compound  symmetry  system  functional  result
Au₅Cu₃  Cmmm  -  PBEsol  electronic DOS in a window of about ±0.4 eV centered on the Fermi energy 0.287 states/eV per atom
Y2RuNi3P4  P-4m2  -  PBEsol  electronic DOS in a window of about ±0.4 eV centered on the Fermi energy 0.436 states/eV per atom
CaNi₄Ge₆  I4̄2m  (001) facet, 8.7 Å slab  r2SCAN+rVV10  specific surface energy 0.90 J m⁻²
Ca₄Cu₃Zn  Pmm2  -  rev-vdW-DF2  electronic DOS in a window of about ±0.4 eV centered on the Fermi energy 0.610 states/eV per atom